Calculated properties

At the r2SCAN level, Co substituting for Ge in L12 Mn3Ge (Pm-3m) (1 in 8) shows a density of states within about 0.4 eV of the Fermi level of 0.768 states/eV per atom, a spin polarisation near the Fermi level of -42.72 %, a net spin moment of the cell of 79.49 μB and a largest spin moment on one atom of 3.323 μB.

According to HSE06, a (10-11) film of Y4Rh2Au (about 12 Å thick (on the ordered crystal's own axes)) has a calculated band gap of 0.00 eV.

According to optB88-vdW, the (001) facet of potassium palladium telluride (K₂Pd₃Te₄) (Fmmm, #69) (13.5 Å film) has an ionization energy of 3.67 eV.

According to MS0, a neutral Sc monovacancy (6-fold site) in Sc₃Al₃N₂O₆ (C2/m, #12) (28-atom cell, from the pure elements) (remark: doubtful: it includes the strain energy of another functional's geometry) has a formation energy of 9.33 eV.